compound & system & method & remark & IR intensity per cell summed over both in-plane directions [km/mol] \\
\hline
α-cristobalite SiO2(101) slab bearing 4.9 single silanols (≡Si-OH) per square nanometer of surface & band of the O-H stretch of weakly hydrogen-bonded OH bonded to Si (one mode per cell) at the reacting site before the step O-HfCl3* + iPrOH → O-HfCl2(OiPr)* + HCl (earlier: HfCl4 binds at O-H and loses Cl as HCl), computational cell 1.6 nm² in area & PBEsol & not checked against measurements; rough, from few k-points & 450 \\